{"formula": "monoclinic AlBr6Lu", "sg": "C2", "xc": "PET-OMat-S+D3(BJ) (machine-learned potential)", "atomic volume [Å³/atom]": 30}
{"formula": "cubic AsCuLi2", "sg": "F-43m", "xc": "r²SCAN", "ΔHf [eV/atom]": -0.6}